V_O + N near the interface of a-Al₂O₃ on a-InGaZn₄O₇, 0.7 Å into the amorphous Al2O3 from interface 1; HSE06 (remark: one site in one model); total spin moment in charge state +1: 0.00 μB; N–O bond length, the shortest bond of the N atom, in charge state +1: 1.571 Å; intrinsic atomic orbital (IAO) partial charge of N in charge state +1: -0.73 e
extra carbon atom in an interstitial position near the SiO₂/SiC(112̄0) boundary (4H polytype), 6.4 Å into the 4H-SiC from interface 1, bonded to 1 C + 2 Si at charge +2, bonded to 1 C + 3 Si at charge -2; HSE06 (remark: one site in one model); total spin moment in charge state -2: 0.00 μB; nearest-neighbour distance of the C atom (C–C), q = -2: 1.466 Å; intrinsic atomic orbital (IAO) partial charge of C in charge state -2: -0.98 e
V_O near the m-HfO₂(001)/a-SiO₂ interface, 1.7 Å into the monoclinic HfO2 from interface 2, at a site bonded to 3 Hf; HSE06 (remark: one site in one model); total spin moment in charge state -2: 0.00 μB; d_min(Hf–Hf) across the vacancy, q = -2: 3.10 Å
substitutional Sn on the Ga site plus added F near the a-SiO₂/a-InGaZnO₄ heterointerface (interface model 2), 6.3 Å into the amorphous InGaZnO4 from interface 1; HSE06 (remark: one site in one model); total spin moment in charge state 0: 0.00 μB
Si vacancy near the pseudomorphic Si₀.₅Ge₀.₅/Si(001) interface, 3.4 Å into the Si from interface 1, at a site bonded to 4 Si; HSE06 (remark: one site in one model); total spin moment in charge state +2: 0.00 μB; d_min(Si–Si) across the vacancy, q = +2: 3.81 Å
hydrogen interstitial close to the amorphous HfO₂/amorphous In₃GaZn₂O₈ interface, 6.3 Å into the amorphous In3GaZn2O8 from interface 1, bonded to 1 O at charge +1, bonded to 2 In at charge -1; HSE06 (remark: one site in one model); total spin moment in charge state 0: 1 μB; H–Zn bond length, the shortest bond of the H atom, in charge state 0: 1.92 Å; intrinsic atomic orbital (IAO) partial charge of H in charge state 0: -0.04 e; largest Hirshfeld atomic magnetic moment, on H, in charge state 0: 0.47 μB
Mo substitutional at the W site of freestanding single-layer 2H-WSe₂; HSE06 (remark: such sites, shapes and spins missed their lab check); overall spin moment when the charge is 0: 0.0 μB; distance from Mo to the nearest Se atom, charge state q = 0: 2.52 Å; Q_B(Mo) at q = 0: 1.02 e; overall spin moment when the charge is -1: 1 μB; distance from Mo to the nearest Se atom, charge state q = -1: 2.49 Å; Q_B(Mo) at q = -1: 1.03 e
one H atom on free-standing graphene with a single C vacancy, at the transition state for passing through; rev-vdW-DF2 on r2SCAN+rVV10 geometries (remark: the spin state depends on the k-mesh); total spin moment M_s: 0.00 μB
V_O–2H complex near the interface of a-Al₂O₃ on a-In₃GaZn₂O₈, 2.6 Å into the amorphous In3GaZn2O8 from interface 1; HSE06 (remark: one site in one model; the passivant doesn't stay bonded at the defect); total spin moment in charge state +3: 1 μB; largest Hirshfeld atomic magnetic moment, on In, in charge state +3: 0.53 μB
H-adatom defect on free-standing monolayer GeSe in the puckered phase; HSE06 (remark: such sites, shapes and spins missed their lab check); overall spin moment when the charge is +1: 0.0 μB; distance from H to the nearest Ge atom, charge state q = +1: 1.52 Å; z(H) − z(outer atomic plane), charge state q = +1: 0.84 Å; Q_B(H) at q = +1: -0.26 e; overall spin moment when the charge is 0: 1 μB; distance from H to the nearest Ge atom, charge state q = 0: 1.55 Å
V_O + H near the interface of a-HfO₂ on a-InGaZn₄O₇, 0.6 Å into the amorphous InGaZn4O7 from interface 1; HSE06 (remark: one site in one model; the passivant doesn't stay bonded at the defect; its depth differs with its charge); total spin moment in charge state +3: 0.00 μB; H–O bond length, the shortest bond of the H atom, in charge state +3: 0.973 Å; intrinsic atomic orbital (IAO) partial charge of H in charge state +3: 0.38 e
N on the Se sublattice in 2D Janus WSSe (2H, free-standing monolayer); HSE06 (remark: such sites, shapes and spins missed their lab check); overall spin moment when the charge is -1: 0.0 μB; distance from N to the nearest W atom, charge state q = -1: 2.01 Å; Q_B(N) at q = -1: -1.33 e